When migration of S atoms through the bulk copper lattice is calculated with DFT (PBEsol) (remark: the same calculation in r2SCAN missed its lab check), the S_Cu–V_Cu pair migration barrier is 0.74 eV.